According to r2SCAN meta-GGA, monoclinic Ba2 Ga1 Pt6 Sb1 (C2/m) has an electrons per atom (filled shells, Ba 5p) of 6.0, a band centre from the Fermi level (filled shells, Ba 5p) of -13.34 eV, an electrons per atom (filled shells, Pt 5d) of 9.2, a band centre from the Fermi level (filled shells, Pt 5d) of -3.04 eV, an electrons per atom (filled shells, Ga 4s) of 1.3 and a band centre from the Fermi level (filled shells, Ga 4s) of -7.17 eV. At the r2SCAN+rVV10 level, orthorhombic Ag2 Ca1 Se4 Sn1 (I222) shows an electrons per atom (filled shells, Ag 4d) of 9.8, a band centre from the valence band top (filled shells, Ag 4d) of -4.39 eV, an electrons per atom (filled shells, Sn 5s) of 1.3, a band centre from the valence band top (filled shells, Sn 5s) of -9.34 eV, an electrons per atom (filled shells, Sn 5p) of 2.1 and an electrons per atom (filled shells, Se 4p) of 4.8. At the r2SCAN+rVV10 level, Ba6TeSe3Cl2 (C2/m) shows an electrons per atom (filled shells, Ba 5p) of 6.0, a band centre from the Fermi level (filled shells, Ba 5p) of -14.90 eV, an electrons per atom (filled shells, Te 5s) of 1.8, a band centre from the Fermi level (filled shells, Te 5s) of -11.81 eV, an electrons per atom (filled shells, Te 5p) of 5.4 and a band centre from the Fermi level (filled shells, Te 5p) of -3.58 eV. According to r2SCAN meta-GGA, hexagonal Sn1 Ti6 Zn1 (P-6m2) has an electrons per atom (filled shells, Sn 5p) of 3.3 and a band centre from the Fermi level (filled shells, Sn 5p) of -3.20 eV.